Computed values

| Formula | Symmetry | Functional | Result |
|---|---|---|---|
| SrSF | Cmce | r²SCAN shifted to the HSE06 gap | optical absorption edge at 1 μm⁻¹ (direct transitions only) 3.56 eV; calculated absorption onset relative to the band gap 0.84 eV; optical absorption edge at 10 μm⁻¹ (direct transitions only) 5.68 eV; direct absorption coefficient at 589 nm 0.00 per μm; η_max of an ideal 0.5 μm thick solar cell (direct transitions only) 0.9 % |
| KMgIrH6 | P312 | r²SCAN shifted to the HSE06 gap + spin-orbit coupling | optical absorption edge at 1 μm⁻¹ (direct transitions only) 4.52 eV; calculated absorption onset relative to the band gap 0.39 eV; optical absorption edge at 10 μm⁻¹ (direct transitions only) 5.88 eV; direct absorption coefficient at 589 nm 0.00 per μm; η_max of an ideal 0.5 μm thick solar cell (direct transitions only) 0.0 % |
| Rh2BiSb | P-6m2 | DFT-r2SCAN | density of states at the Fermi level 0.52 per eV per atom |
| Sr2Pt4AlGe3 | P-4m2 | DFT-r2SCAN | unscreened Drude ħω_p 4.43 eV; minimum unscreened plasma energy over polarizations 2.58 eV; lowest plasmon energy ħω_pl 14.32 eV; quasi-static Q_LSPR (−ε_1/ε_2) at 633 nm 0.68; solar absorptance of an opaque sample 36 %; daylight transmission at 10 nm thickness 38 % |
| NaBi3O2(PO4)2 | P1 | DFT-r2SCAN | shortest P–O bond length 1.52 angstrom; shortest Bi–O bond length 2.14 angstrom; shortest Na–O bond length 2.28 angstrom |
| Mg2PdSn | P6_3/mmc | DFT-r2SCAN | λ_dip (reflectance) 500 nm; reflectance at the dip minimum 55 % |
| La2MnPd3P4 | P-4m2 | DFT-r2SCAN | total magnetic moment per atom 0.00 μB per atom |
| La2AsN | P4/nmm | DFT-r2SCAN | crystal density 6.08 g/cc |
| DyMn2 | Cmcm | DFT-r2SCAN | net magnetic moment excluding 4f moments 0.03 μB per formula unit; magnetisation excluding the 4f contribution 0.005 T; spin polarization P at E_F (%, excl. 4f moments) 15 |
| RbK2Sn2Cl7 | Imm2 | r²SCAN+rVV10 | magnitude of the K quadrupole coupling constant 2.54 MHz; highest pure quadrupole resonance frequency of potassium 1.38 MHz; principal EFG component V_zz at the Sn site -12.7 ×10²¹ V/m²; electric field gradient asymmetry η at the tin nucleus 0.34 |
| La2NiAl7 | I41md | DFT-r2SCAN | worst-axis ρ_0λ 40.1 ×10⁻¹⁶ Ω m² |
| K2VBr4 | Cmmm | r²SCAN+U+rVV10 | volume per atom 35.7 Å³/atom |